Computed values

amorphous InGaZnO4 of low density (4.75 g/cm³), Ga atom (bonded to 4 O; 3.83 Å from the defect) at interstitial H (charge -1; as H on metal; nearest metals In at 1.7 Å, Zn at 2.8 Å, Ga at 3.6 Å and Ga at 3.8 Å) by LAK on r²SCAN geometries (remark: such values missed their lab check; a learned potential made the glass; usually not the lowest form at this charge) => quadrupole coupling C_Q of ⁷¹Ga -9.8 MHz